DFT results

Task: estimate the r²SCAN+rVV10 result for the reaction O-ZrI3* + NH3 → O-ZrI2(NH2)* + HI (co-reactant's ligand exchange; following O-H* + ZrI4 → O-ZrI3* + HI; the grafted Zr is bonded to one O and one OH of the surface) on (101)-oriented alpha-cristobalite SiO2 with a silanol number of 4.9 OH/nm2 (all single silanols) (1.63 nm² surface cell) (remark: charges from the smooth valence density).
Answer: atoms-in-molecules (Bader) charge on the reacting oxygen in the activated complex -1.46 e, atoms-in-molecules (Bader) charge on the reacting zirconium in the activated complex 2.37 e, atoms-in-molecules (Bader) charge on the reacting iodine in the activated complex -0.21 e and atoms-in-molecules (Bader) charge on the reacting nitrogen in the activated complex -1.42 e